Calculated properties

HSE06 gives the N(O)–N(O) center in quartz (silica) in P3₂21 (charge -1, spin 1/2, about C1 symmetry, nucleus: O with 2 Si at 1.59 to 1.65 Å, 2.73 Å from the atom with the most spin) (remark: HSE06, which gave the structure, may spread the hole too far) a ¹⁷O HFC principal value Aii (lowest in magnitude) of 0.41 MHz, a ¹⁷O principal hyperfine coupling constant (middle by magnitude) of 3.64 MHz, a largest-magnitude principal value of the ¹⁷O hyperfine tensor of 4.32 MHz and a core contribution to the ¹⁷O Fermi contact term of 0.85 MHz.
rev-vdW-DF2 predicts that adsorbed MoO(CH₂CHCH₂) on Mo(321) has a molybdenum–oxygen bond length in the adsorbate of 2.03 Å.
RPBE//rev-vdW-DF2 predicts that the reaction 2 TiSi(s) + Si2H6(g) → 2 TiSi2(s) + 3 H2(g) (remark: not checked against measurements) has a ΔEel for the reaction of -0.27 eV, a reaction free energy at 200 °C with each gas at 1 bar of -1.30 eV, a reaction free energy at 300 °C with each gas at 1 bar of -1.49 eV and a reaction free energy at 400 °C with each gas at 1 bar of -1.69 eV.
r²SCAN+rVV10//rev-vdW-DF2 predicts that the reaction Mo((CH3)3CN)2(N(CH3)2)2(NH)* + H* → Mo((CH3)3CN)2(N(CH3)2)(NH)* + HN(CH3)2* on Mo/N-terminated β-Mo2N(001) (remark: this method puts whole depositions too far uphill; the program warned about an electronic state) has a reaction energy with each species adsorbed separately of -1.53 eV.
r2SCAN predicts that (100) cleavage of gallium(III) oxide in C2/m (β-gallia-type structure, axes b < c < a, β = 104°, cut between atomic planes 1.83 Å apart, with O outermost on both sides) has a number of broken bonds per unit area of 11.3 per nm² and a longitudinal modulus along the plane normal of 241 GPa.
HSE06 ΔSCF on r²SCAN geometries gives the Al(Si)–Sb(Si) center in silicon (charge 0, atom: Si with 3 Si at 2.34 Å and 1 Al at 2.40 Å, 2.4 Å from the defect) (remark: such values missed their lab check; one k-point can split like atoms by about 0.3 eV; the frozen core may make Si's shifts 10 to 20% too large) a Si 2p core-electron binding energy shift (ΔCEBE) relative to the pristine lattice of -0.55 eV.
harmonic transition-state theory on optB88-vdW//rev-vdW-DF2 gives the reaction Al(CH3)2* + CuCl* → Al(CH3)2Cl* + Cu* on Cu(111) (remark: the same calculation in rev-vdW-DF2 missed its lab check on barriers; the path may rise further; a lower minimum lies just before the saddle; only an estimate, as no saddle converged) a log10 of the forward reaction rate per site in s⁻¹ at unit coverages and 200 °C of 13.0, a log10 of the forward reaction rate per site in s⁻¹ at unit coverages and 300 °C of 12.9 and a log10 of the forward reaction rate per site in s⁻¹ at unit coverages and 400 °C of 12.8.
transition-state theory on ωB97M-V//r²SCAN+rVV10 gives chlorotrimethylsilane adsorbed on amorphous Al₂O₃ surface bearing 7.2 OH groups per nm² (1.11 nm² cell, gas at 10 Pa) (remark: not checked against measurements; one patch of a glass that a learned potential made; the slab has a lower form) a log10(θ) at adsorption-desorption equilibrium for the intact molecule, 250 °C, reactions ignored of -6.0.
PBEsol (partly with r²SCAN force constants) + T-matrix and Boltzmann transport gives Na(Si) in 4H-silicon carbide in P6₃mc (4H polytype, quasi-cubic (k) Si site, charge -3, no free-carrier scattering, 1e20 defects/cm³) (remark: the same calculation in r2SCAN missed its lab check on dopants that give free carriers; from a small supercell, whose images affect the defect strongly) an average inverse relaxation time for phonon-defect scattering at 2 THz (mass term only) of 0.0027 ns⁻¹, an average inverse relaxation time for phonon-defect scattering at 3 THz (mass term only) of 0.014 ns⁻¹, an average inverse relaxation time for phonon-defect scattering at 4 THz (mass term only) of 0.046 ns⁻¹, an average inverse relaxation time for phonon-defect scattering at 6 THz (mass term only) of 0.28 ns⁻¹, an average inverse relaxation time for phonon-defect scattering at 8 THz (mass term only) of 1.7 ns⁻¹ and an average inverse relaxation time for phonon-defect scattering at 12 THz (mass term only) of 7.5 ns⁻¹.
rev-vdW-DF2 predicts that the band of the torsion of CH3 bonded to C (mixed with the skeletal bend at N bonded to two C and Hf; 2 modes per cell) at the reacting site after the step O-H* + Hf(NEtMe)4 → O-Hf(NEtMe)3* + HNEtMe on Ge(100)-(2×1):H,OH (one of each per dimer, OH at the same end of every dimer in a row) (1.3 nm² cell) (remark: not checked against measurements; the product may have lower forms) has an IR band intensity per simulation cell (electric field along the surface normal) of 7.9 km/mol.
ωB97M-V//ωB97X-D3(BJ) predicts that the capture of a free electron by vapor-phase TaO(OH)₃ with dissociation to TaO(OH)₂⁻ + OH (remark: not checked against measurements) has a thermodynamic threshold energy at 0 K of 4.34 eV.
rev-vdW-DF2 on r²SCAN+rVV10 geometries gives the reaction Si-N + H2O → Si-OH + H-N of one molecule with one Si-N bond in amorphous SiOCN with 11% H (modelled as Si40O40N18C10H14) (at one 1.73 Å bond picked for a low transition state, with the attacked Si bonded to 2 O, 1 N and 1 C, and the leaving N to 3 Si at angles of 107° and 135° to the bond) (remark: the same calculation in r2SCAN+rVV10 missed its lab check on reaction energies; the glass is a bond-switching model; the attacked bond doesn't fully break) an energy of reaction from the separated gas molecule and glass, negative when energetically favored of 0.36 eV.